Simulation summary

AlSb (space group F-43m), Gd on Al's site
functional: HSE06
remark: this charge state isn't settled
closest gadolinium–antimony distance, charge state +2: 3.03 angstrom
magnitude of the Gd displacement from its lattice site for defect charge +2: 1.21 angstrom
closest gadolinium–antimony distance, charge state +1: 2.96 angstrom
magnitude of the Gd displacement from its lattice site for defect charge +1: 0.81 angstrom
closest gadolinium–antimony distance, charge state 0: 2.91 angstrom
magnitude of the Gd displacement from its lattice site for defect charge 0: 1.78 angstrom